NaVO2F2 in P2/c, temperature: 300 by r²SCAN -> lattice thermal conductivity along the most conductive direction at room temperature (BTE, r2SCAN) 2.80 W/m-K, Tr(κ_L)/3 of the isotopically pure material at room temperature (BTE, r2SCAN functional) 1.87 W/m-K, τ_4ph⁻¹/τ_tot⁻¹ for heat-carrying modes (r2SCAN-BTE, T = 300 K) 13.0 %, cutoff MFP giving half of the total lattice thermal conductivity at room temperature by the BTE with the r2SCAN meta-GGA 6.3 nm, lattice thermal conductivity along the a axis at room temperature from the Boltzmann transport equation with r2SCAN 1.48 W/m-K, r2SCAN lattice thermal conductivity κ_L in the b direction at room temperature from the phonon Boltzmann equation 1.33 W/m-K
In2S3 in R-3m by HSE06+D3 -> enthalpy of formation -0.7 eV atom⁻¹; vs experiment: In2S3 (I41/amd): formation enthalpy -85 kcal/mol, or -0.737 eV/atom (298 K)